First-principles data

According to DFT-HSE06, a S_O center in monoclinic hafnium oxide (P2₁/c) (in its lowest form at each charge) (remark: the supercell may bias an open shell's anisotropy; not checked against measurements) has a minimum principal component of the elastic dipole tensor, charge state -1, Fermi level at the valence band maximum (positive for expansion) of 1.4 eV, an elastic dipole tensor, middle principal component, q = -1, EF at VBM, positive if the defect expands the lattice of 11.3 eV and a highest elastic dipole principal value for the defect with charge -1, Fermi level at the top of the valence band (expansion positive) of 22.2 eV.
According to DFT-HSE06, V_Si-Clᵢ in Si (silicon) (in its lowest form at each charge) (remark: the spin is unsure) has a minimum principal component of the elastic dipole tensor, charge state +1, Fermi level at the valence band maximum (positive for expansion) of 2.5 eV, an elastic dipole tensor, middle principal component, q = +1, EF at VBM, positive if the defect expands the lattice of 7.5 eV and a highest elastic dipole principal value for the defect with charge +1, Fermi level at the top of the valence band (expansion positive) of 9.8 eV.
At the DD-r2SCAN level, As_Si-V_Si in 4H-silicon carbide (in the lowest form on its migration path) (remark: a rival form or path lies close; the supercell may bias an open shell's anisotropy; not checked against measurements) shows a minimum principal component of the elastic dipole tensor, charge state -2, Fermi level at the valence band maximum (positive for expansion) of 3.1 eV, an elastic dipole tensor, middle principal component, q = -2, EF at VBM, positive if the defect expands the lattice of 7.5 eV and a highest elastic dipole principal value for the defect with charge -2, Fermi level at the top of the valence band (expansion positive) of 14.7 eV.
According to DD-r2SCAN, O on N's site next to Si on Al's site in wurtzite AlN (P63mc) (in its lowest form at each charge) (remark: the pair may not be bound; not checked against measurements) has a minimum principal component of the elastic dipole tensor, charge state +2, Fermi level at the valence band maximum (positive for expansion) of -11.1 eV, an elastic dipole tensor, middle principal component, q = +2, EF at VBM, positive if the defect expands the lattice of -11.1 eV and a highest elastic dipole principal value for the defect with charge +2, Fermi level at the top of the valence band (expansion positive) of 7.5 eV.
According to DFT-HSE06, a Sᵢ center in α-alumina (in the lowest form on its migration path) (remark: a rival form or path lies close; not checked against measurements) has a minimum principal component of the elastic dipole tensor, charge state -2, Fermi level at the valence band maximum (positive for expansion) of 22.3 eV, an elastic dipole tensor, middle principal component, q = -2, EF at VBM, positive if the defect expands the lattice of 44.3 eV and a highest elastic dipole principal value for the defect with charge -2, Fermi level at the top of the valence band (expansion positive) of 56.4 eV.